DFT results

| Crystal | Space group | Case | Method | Remark | Result |
|---|---|---|---|---|---|
| gaseous MoF4Cl2⁻ | - | doublet, anion of: dichlorotetrafluoromolybdenum | ωB97X-D3(BJ) | - | highest Hirshfeld spin population on one F atom 0.07; Hirshfeld spin population on each Cl atom 0.04 |
| molybdenum monocarbide (MoC) | No. 187 | Mo vacancy diffusion, self-diffusion, element-rich limits from the pure elements or the onset of spontaneous vacancy formation, other compounds neglected | RPBE on r2SCAN geometries | the same calculation in r2SCAN missed its lab check; diffusion in real samples may be far faster | activation energy of diffusion with equilibrium vacancies (Mo-rich) 8.60 eV; activation energy of diffusion with equilibrium vacancies (C-rich) 8.24 eV |
| lone zirconium (Zr) atom on free-standing monolayer h-BN with a six-atom vacancy (one ring) singly H-terminated at each of 6 rim atoms | - | - | HSE06+rVV10 on r2SCAN+rVV10 geometries | not checked against measurements | barrier to pass through the sheet from where it lands 0.31 eV |
| β-silicon nitride | - | P_N defect, neutral defect, P relaxed away from the ideal 6h N position | PBEsol | its small supercell probably lowers the symmetry | on-site force constant of P (softest direction) 8.7 eV/Å²; on-site force constant of P (intermediate direction) 23.5 eV/Å²; on-site force constant of P (stiffest direction) 33.4 eV/Å² |